Formula	Space group	System	Theory	Result
Ti3Cu4	I4/mmm	-0.8% [001] uniaxial strain	EAM (force field)	energy relative to the unstrained cell 0.053 meV/atom; uniaxial stress, positive in tension -0.326 GPa
Hf3Ta2WN6	P3m1	-1.5% [11-20] uniaxial strain	PET-MAD-S 1.6 (machine-learned potential)	energy relative to the unstrained cell 3.512 meV/atom; uniaxial stress, positive in tension -6.965 GPa
MnCo2Zn3	Cmmm	-0.5% biaxial strain in the (001) plane	MACE-MPA-0 (machine-learned potential)	energy relative to the unstrained cell 0.234 meV/atom; mean in-plane stress, positive in tension -0.633 GPa
V3Ru2	P4/mmm	-1% biaxial strain in the (110) plane	SevenNet-0 (machine-learned potential)	energy relative to the unstrained cell 2.221 meV/atom; mean in-plane stress, positive in tension -2.586 GPa